Calculated properties

compound & system & theory & remark & Rice-Wang strengthening energy per solute atom (positive = strengthening, negative = embrittling), solute in its most stable site on either fracture surface [eV] \\
\hline
H at the Σ17 (410)[001] symmetric tilt grain boundary in fcc Cu & one solute atom per 0.79 nm² & PBEsol & only its sign in r2SCAN was checked against measurements & -0.37 \\
Ag at the bcc Mo Σ9 (114)[1$\bar{1}$0] symmetric tilt GB & one impurity atom per 0.84 nm² & PBEsol & only its sign in r2SCAN was checked against measurements & -1.23 \\
Co at the Σ13 (31$\bar{4}$0)[0001] STGB in hcp Ru & one impurity atom per 0.83 nm² & PBEsol & only its sign in r2SCAN was checked against measurements & 0.00 \\